DFT results

With r2SCAN, we obtain for near-interfacial V_O defect with one H atom added, a-Al2O3 on a-InGa3Zn2O8 (2.0 Å from interface 1 on the amorphous Al2O3 side) (remark: one site in one model; includes a wider rearrangement of the stack; an unsure charge correction; a lower structure may be missing; the passivant doesn't stay bonded at the defect; binding against interstitial H probably comes from the glass's unlike sites, not an attraction; not checked against measurements) an EB, positive when bound, relative to interstitial H 4.1 Å deep in amorphous Al2O3, EF at the centre of the amorphous InGa3Zn2O8 gap of 1.10 eV.